We ran PBEsol on a substitutional C impurity at the B site in B₁₂Hf (Fm3̄m) (2.08% C-doped) and found that its electronic density of states near the Fermi level (within about 0.4 eV) is 0.095 states/eV per atom.

We ran r2SCAN+SOC on Mo substituting for W in Nb2WTiSi4 (Pmm2) (1 in 4) and found that its electronic density of states near the Fermi level (within about 0.4 eV) is 0.484 states/eV per atom.

When CuGa₃Pd₄Y₂ (C222) is calculated with TM, the electronic density of states near the Fermi level (within about 0.4 eV) is 0.526 states/eV per atom.

We ran HSE12s+SOC on Ni₁₂PtSb₃ (P4/mmm) and found that its electronic density of states near the Fermi level (within about 0.4 eV) is 0.541 states/eV per atom.

We ran PBEsol on ZrCrNi4 (F-43m) (remark: not the ground state) and found that its electronic density of states near the Fermi level (within about 0.4 eV) is 1.055 states/eV per atom, its spin polarisation near the Fermi level is 11.64 % and its largest local spin magnetic moment μ_spin is 3.247 μB.

When CuGa₅ (I4/mcm) is calculated with WC (remark: doubtful), the electronic density of states near the Fermi level (within about 0.4 eV) is 0.334 states/eV per atom.

We ran PBEsol on a substitutional Ge impurity at the Si site in NbNiSi (P4/nmm) (1-in-8 replacement) and found that its electronic density of states near the Fermi level (within about 0.4 eV) is 0.688 states/eV per atom.

When a substitutional Co impurity at the Mn site in AlMn₂Ti (P4/mmm) (1-in-16 replacement) is calculated with PBEsol, the electronic density of states near the Fermi level (within about 0.4 eV) is 0.725 states/eV per atom, the spin polarisation near the Fermi level is -53.92 %, the total spin moment per cell is 20.85 μB and the largest local spin magnetic moment μ_spin is 1.737 μB.

When a substitutional P impurity at the N site in B1 CeN (25% P-doped) is calculated with MS0, the electronic density of states near the Fermi level (within about 0.4 eV) is 0.955 states/eV per atom, the spin polarisation near the Fermi level is 71.83 % and the largest local spin magnetic moment μ_spin is 0.717 μB.

We ran LDA on Mg₂RhSr (R3m) and found that its electronic density of states near the Fermi level (within about 0.4 eV) is 0.502 states/eV per atom.

When neutral C in an interstitial position in Au₃BaSi (I4mm) (cell size N_atoms = 25) is calculated with PBEsol, the electronic density of states near the Fermi level (within about 0.4 eV) is 0.413 states/eV per atom.

When ordered CaAgAl₁.₅Ga₁.₅ (C2) is calculated with LDA, the electronic density of states near the Fermi level (within about 0.4 eV) is 0.333 states/eV per atom.

When a substitutional Rb impurity at the Cs site in Br₅ClCs₂W (I4mm) (1-in-8 replacement) is calculated with LDA, the electronic density of states near the Fermi level (within about 0.4 eV) is 0.835 states/eV per atom.

We ran HSE06+D3(BJ) on Ta4MoSSe9 (R3m) and found that its electronic density of states near the Fermi level (within about 0.4 eV) is 0.443 states/eV per atom.

When C₂SeY₂ (P1̄) is calculated with PBEsol, the electronic density of states near the Fermi level (within about 0.4 eV) is 0.295 states/eV per atom.

When a substitutional Mn impurity at the Co site (site 1 of 2) in Co₃Ru₇ (P6̄m2) (11.1% Mn-doped) is calculated with r2SCAN, the electronic density of states near the Fermi level (within about 0.4 eV) is 0.867 states/eV per atom, the spin polarisation near the Fermi level is -10.71 %, the total spin moment per cell is 14.98 μB and the largest local spin magnetic moment μ_spin is 3.388 μB.